DFT results

When stannite silver zinc tin sulfide (001) covered by tetragonal Ga2AsP(001) [zincblende (100)] is calculated with r2SCAN+rVV10 with HSE06 band edges, the valence-band edge of the film above that of the substrate is 1.28 eV and the conduction-band edge of the film above that of the substrate is 1.71 eV.
We ran r2SCAN+rVV10 with HSE06 band edges on Fm-3m PbS(100) on Fm-3m MgS(100) and found that its valence-band edge of the film above that of the substrate is 1.48 eV.
When tetragonal cadmium tin arsenide (110) covered by orthorhombic germanium selenide (100) is calculated with r2SCAN+rVV10 with HSE06 band edges, the valence-band edge of the film above that of the substrate is 0.0144 eV and the conduction-band edge of the film above that of the substrate is 1.15 eV.
When P4/nmm SnO(001) on F-43m BN(100), fit 2 is calculated with r2SCAN+rVV10 with HSE06 band edges, the valence-band edge of the film above that of the substrate is 3.36 eV and the conduction-band edge of the film above that of the substrate is -2.19 eV.
When tetragonal barium orthostannate (001) covered by cubic indium arsenide (110) is calculated with r2SCAN+rVV10 with HSE06 band edges, the valence-band edge of the film above that of the substrate is 2.19 eV and the conduction-band edge of the film above that of the substrate is -1.94 eV.
When tetragonal Cu2CdSiTe4(103) covered by rhombohedral LaCuO2(01-12), lattice match 2 is calculated with r2SCAN+rVV10 with HSE06 band edges, the valence-band edge of the film above that of the substrate is -1.99 eV and the conduction-band edge of the film above that of the substrate is 0.685 eV.
When rhombohedral alumina(01-12) covered by monoclinic strontium pyroborate (101) is calculated with r2SCAN+rVV10 with HSE06 band edges, the valence-band edge of the film above that of the substrate is 0.0235 eV and the conduction-band edge of the film above that of the substrate is -2.00 eV.
We ran r2SCAN+rVV10 with HSE06 band edges on rhombohedral sodium lutetium sulfide (10-14) covered by orthorhombic AlInN2(100) [wurtzite (11-20)] and found that its valence-band edge of the film above that of the substrate is 0.248 eV and its conduction-band edge of the film above that of the substrate is -0.485 eV.
When tetragonal barium titanate (100) covered by cubic strontium oxide (100) is calculated with r2SCAN+rVV10 with HSE06 band edges, the valence-band edge of the film above that of the substrate is 0.178 eV and the conduction-band edge of the film above that of the substrate is 1.67 eV.
We ran r2SCAN+rVV10 with HSE06 band edges on F-43m AlAs(110) on P63/mmc BN(0001) and found that its valence-band edge of the film above that of the substrate is 1.16 eV and its conduction-band edge of the film above that of the substrate is -2.38 eV.
We ran r2SCAN+rVV10 with HSE06 band edges on rhombohedral Ba2PCl(10-14) covered by β-TeO3(10-11) and found that its valence-band edge of the film above that of the substrate is -3.22 eV and its conduction-band edge of the film above that of the substrate is -1.89 eV.
We ran r2SCAN+rVV10 with HSE06 band edges on monoclinic Gd3BiO3(100) covered by orthorhombic antimony selenide (100) (remark: 4f levels left out) and found that its valence-band edge of the film above that of the substrate is -1.94 eV and its conduction-band edge of the film above that of the substrate is -1.22 eV.
We ran r2SCAN+rVV10 with HSE06 band edges on cubic strontium fluoride (111) covered by orthorhombic PbBi2S4(100) and found that its valence-band edge of the film above that of the substrate is 4.09 eV and its conduction-band edge of the film above that of the substrate is -3.70 eV.
When Fm-3m BaO(100) on Pnma GeSe(100) is calculated with r2SCAN+rVV10 with HSE06 band edges, the valence-band edge of the film above that of the substrate is -0.704 eV and the conduction-band edge of the film above that of the substrate is 1.19 eV.
When Fdd2 PdF4(110) on P63/mmc WSe2(0001) is calculated with r2SCAN+rVV10 with HSE06 band edges, the valence-band edge of the film above that of the substrate is -2.03 eV and the conduction-band edge of the film above that of the substrate is -0.494 eV.
When tetragonal barium trisulfide (001) covered by cubic sodium bromide (100), lattice match 2 is calculated with r2SCAN+rVV10 with HSE06 band edges, the valence-band edge of the film above that of the substrate is -0.580 eV and the conduction-band edge of the film above that of the substrate is 2.31 eV.